{"compound": "PtAs2", "space_group": "P-3m1", "system": "neutral As-on-Pt antisite, 27-atom cell", "method": "PBE+D3(BJ)", "average nearest-neighbor outward relaxation at the defect site [Å]": 0.069, "maximum host-atom displacement [Å]": 0.119}
{"compound": "TaMoN2", "space_group": "Pmm2", "system": "neutral vacancy on the molybdenum sublattice (VMo), 32-atom supercell", "method": "DFT-PBE", "average nearest-neighbor outward relaxation at the defect site [Å]": 0.066, "maximum host-atom displacement [Å]": 0.085}
{"compound": "WTi3O8", "space_group": "Cmmm", "system": "neutral vacancy on the oxygen sublattice (VO) (site 1 of 3), 24-atom supercell", "method": "DFT-PBE", "average nearest-neighbor outward relaxation at the defect site [Å]": 0.323, "maximum host-atom displacement [Å]": 0.405}
{"compound": "EuCoPdAl9", "space_group": "P-6m2", "system": "neutral Co-on-Al antisite (10-fold site), 24-atom cell", "method": "DFT-PBEsol", "average nearest-neighbor outward relaxation at the defect site [Å]": -0.144, "maximum host-atom displacement [Å]": 0.350}
{"compound": "Hf4CN2", "space_group": "I4/mmm", "system": "neutral vacancy on the hafnium sublattice (VHf) (5-fold site), 35-atom supercell", "method": "DFT (r2SCAN)", "average nearest-neighbor outward relaxation at the defect site [Å]": 0.122, "maximum host-atom displacement [Å]": 0.135}
{"compound": "NaBiSn2O6", "space_group": "R3", "system": "neutral Sn vacancy (site 1 of 2), 30-atom cell", "method": "DFT-PBEsol", "average nearest-neighbor outward relaxation at the defect site [Å]": 0.286, "maximum host-atom displacement [Å]": 0.537}
{"compound": "ScTiN2", "space_group": "R-3m", "system": "neutral vacancy on the scandium sublattice (VSc), 28-atom supercell", "method": "DFT-PBEsol", "average nearest-neighbor outward relaxation at the defect site [Å]": 0.082, "maximum host-atom displacement [Å]": 0.084}
{"compound": "gallium arsenide", "space_group": "R-3m", "system": "neutral vacancy on the gallium sublattice (VGa), 28-atom supercell", "method": "DFT (r2SCAN)", "average nearest-neighbor outward relaxation at the defect site [Å]": -0.029, "maximum host-atom displacement [Å]": 0.559}
{"compound": "Li4Cd2SiGeO8", "space_group": "Pm", "system": "neutral vacancy on the oxygen sublattice (VO) (site 4 of 6), 32-atom supercell", "method": "DFT-PBEsol", "average nearest-neighbor outward relaxation at the defect site [Å]": 0.091, "maximum host-atom displacement [Å]": 0.357}
{"compound": "NbMoSe4", "space_group": "P-6m2", "system": "neutral vacancy on the selenium sublattice (VSe) (next to 3 Mo), 24-atom supercell", "method": "rev-vdW-DF2", "average nearest-neighbor outward relaxation at the defect site [Å]": -0.027, "maximum host-atom displacement [Å]": 0.039}
{"compound": "Ga5InN6", "space_group": "P3m1", "system": "neutral vacancy on the nitrogen sublattice (VN) (site 5 of 6), 48-atom supercell", "method": "DFT (r2SCAN)", "average nearest-neighbor outward relaxation at the defect site [Å]": -0.031, "maximum host-atom displacement [Å]": 0.118}
{"compound": "LiGeNbO5", "space_group": "Pnma", "system": "neutral antisite lithium on the niobium sublattice (LiNb), 32-atom supercell", "method": "DFT-PBE", "average nearest-neighbor outward relaxation at the defect site [Å]": 0.005, "maximum host-atom displacement [Å]": 0.417}
{"compound": "SnGeSTe", "space_group": "R3m", "system": "neutral vacancy on the tellurium sublattice (VTe), 28-atom supercell", "method": "r2SCAN+rVV10", "average nearest-neighbor outward relaxation at the defect site [Å]": -0.041, "maximum host-atom displacement [Å]": 0.725}
{"compound": "H4SnN2F2", "space_group": "C2/m", "system": "neutral F vacancy, 36-atom cell", "method": "rev-vdW-DF2", "average nearest-neighbor outward relaxation at the defect site [Å]": -0.003, "maximum host-atom displacement [Å]": 0.304}
{"compound": "Zr3CN2", "space_group": "P-3m1", "system": "neutral vacancy on the zirconium sublattice (VZr) (next to 6 N), 24-atom supercell", "method": "DFT-PBEsol", "average nearest-neighbor outward relaxation at the defect site [Å]": 0.111, "maximum host-atom displacement [Å]": 0.111}
{"compound": "SrCaAl2O6", "space_group": "P4/mmm", "system": "neutral Al vacancy, 30-atom cell", "method": "DFT-PBE", "average nearest-neighbor outward relaxation at the defect site [Å]": 0.262, "maximum host-atom displacement [Å]": 0.797}
{"compound": "TiNbC2", "space_group": "R-3m", "system": "neutral vacancy on the niobium sublattice (VNb), 28-atom supercell", "method": "DFT-PBEsol", "average nearest-neighbor outward relaxation at the defect site [Å]": 0.051, "maximum host-atom displacement [Å]": 0.063}
{"compound": "TaNbO5", "space_group": "Pm", "system": "neutral vacancy on the tantalum sublattice (VTa), 28-atom supercell", "method": "DFT-PBEsol", "average nearest-neighbor outward relaxation at the defect site [Å]": 0.121, "maximum host-atom displacement [Å]": 0.585}
{"compound": "aktashite (Cu6Hg3As4S12)", "system": "neutral antisite mercury on the arsenic sublattice (HgAs) (site 2 of 2), 25-atom supercell", "method": "DFT-PBEsol", "average nearest-neighbor outward relaxation at the defect site [Å]": 0.305, "maximum host-atom displacement [Å]": 0.352}
{"compound": "Sr2ZrRuO6", "space_group": "I4/m", "system": "neutral vacancy on the strontium sublattice (VSr), 30-atom supercell", "method": "DFT-PBEsol", "average nearest-neighbor outward relaxation at the defect site [Å]": 0.055, "maximum host-atom displacement [Å]": 0.253}
{"compound": "MgZnO2", "space_group": "P3m1", "system": "neutral O vacancy (next to 4 Zn), 32-atom cell", "method": "DFT-PBE", "average nearest-neighbor outward relaxation at the defect site [Å]": -0.169, "maximum host-atom displacement [Å]": 0.256}
{"compound": "trinickel tetrasulfide", "space_group": "I4_1/amd", "system": "neutral vacancy on the nickel sublattice (VNi) (4-fold site), 28-atom supercell", "method": "DFT-PBEsol", "average nearest-neighbor outward relaxation at the defect site [Å]": 0.044, "maximum host-atom displacement [Å]": 0.045}
{"compound": "Pb2SnS2Se", "space_group": "P3m1", "system": "neutral vacancy on the tin sublattice (VSn), 24-atom supercell at +1% (0001) epitaxial strain", "method": "DFT-PBE", "average nearest-neighbor outward relaxation at the defect site [Å]": 0.069, "maximum host-atom displacement [Å]": 0.276}
{"compound": "NbMo3S8", "space_group": "Pmm2", "system": "neutral vacancy on the sulfur sublattice (VS) (site 4 of 4), 24-atom supercell", "method": "r2SCAN+D3(BJ)", "average nearest-neighbor outward relaxation at the defect site [Å]": -0.016, "maximum host-atom displacement [Å]": 0.051}